Simulation summary

According to PBEsol, rhombohedral AlCu$_{3}$Ni(11$\bar{2}$0) surface (space group R3m) (film thickness 6.5 Å) has a net magnetization of 0.0 μ_B/atom.
At the r²SCAN level, Ga on the Al site in tetragonal Al$_{2}$TaTi (space group P4/mmm) (1 in every 16 substituted) shows a substitutional energy of 0.0 eV.
At the PBEsol level, tetragonal SnZrMg (space group P4/nmm) shows a density of electronic states g(E) within roughly 0.2 eV on either side of the Fermi level of 0.476 states/eV per atom, a G$_{H}$ of 35.80 GPa, an aggregate Young's modulus Y (VRH) of 94.02 GPa, a c$_{11}$ of 123.5 GPa, a c$_{12}$ of 96.92 GPa and a c$_{13}$ of 36.69 GPa.
According to AM05, monoclinic Ge$_{4}$C (space group C2/m) (remark: doubtful: it includes the strain energy of another functional's geometry) has a ΔH$_{f}$ of 0.4 eV per atom.
According to PBEsol, a neutral Pd monovacancy (next to 2 Ca and 10 Pd) in cubic Pd$_{7}$Ca (space group Fm$\bar{3}$m) (32 atoms/cell) has a density of electronic states g(E) within roughly 0.4 eV on either side of the Fermi level of 1.131 states/eV per atom.
At the LDA level, a sheet of CdPSe2S (space group C2/m) (2 layers) shows an E$_{vac}$ − E$_{VBM}$ of 5.8 eV.
At the r2SCAN+SOC level, tetragonal AuNbZr$_{2}$(110) surface (space group P4/mmm) (film thickness 9.7 Å) shows a density of electronic states g(E) within roughly 0.2 eV on either side of the Fermi level of 1.132 states/eV per atom.
According to PBEsol, Hf on the W site (site 1 of 2) in orthorhombic Co$_{12}$W$_{2}$TaTi (space group Amm2) (1 in every 4 substituted) has a substitutional energy of -0.5 eV.
According to HSE06, triclinic Ni$_{2}$SeTe$_{2}$(001) surface (space group P$\bar{1}$) (film thickness 9.9 Å) has a theoretical energy band gap of 0.0 eV.
At the PET-OMat-S (machine-learned potential) level, a neutral Al vacancy (6-fold site) in Ir2Al3 (space group P-3m1) (45-atom cell, Al-rich) shows an E$_{f}$ of 2.9 eV.
At the HSE06 level, tetragonal GeSiC(110) surface (space group I4$_{1}$md) (film thickness 5.9 Å) shows a density of electronic states g(E) within roughly 0.4 eV on either side of the Fermi level of 0.229 states/eV per atom.
At the HSE06 level, a neutral Zr monovacancy (site 1 of 3) in trigonal Zr$_{2}$S$_{3}$ (space group P$\bar{3}$1c) (40-atom cell, S-rich growth conditions) (remark: doubtful: it includes the strain energy of another functional's geometry) shows an E$_{f}$ of -1.5 eV.
At the HSEsol level, a neutral C interstitial in cubic PbScBa$_{2}$O$_{6}$ (space group Fm$\bar{3}$m) (30 atoms/cell) (remark: doubtful: the average over energy may be far from the value at the Fermi level itself, and can even change the other way) shows a density of electronic states g(E) within roughly 0.4 eV on either side of the Fermi level of 0.088 states/eV per atom.
At the r²SCAN level, the (0001) surface of NpBr3 (space group P63/m) (8.7 Å film) shows a net magnetization of 1.0 μ_B/atom.
At the r²SCAN level, Ag on the Pd site in orthorhombic SnCuNiPd (space group Pmmm) (dopant: Ag, 12.5%) shows a density of electronic states g(E) within roughly 0.4 eV on either side of the Fermi level of 0.431 states/eV per atom.
According to PBEsol, VZn2CdGa3 (space group C2/m) has a density of electronic states g(E) within roughly 0.4 eV on either side of the Fermi level of 0.324 states/eV per atom, a G$_{H}$ of 57.71 GPa, an aggregate Young's modulus Y (VRH) of 145.0 GPa, a maximum zone-centre vibrational frequency of the computational cell of 274.8 cm⁻¹, an isotropic Poisson ratio (VRH) of 0.256 and a longitudinal acoustic velocity (polycrystalline average) of 4.911 km/s.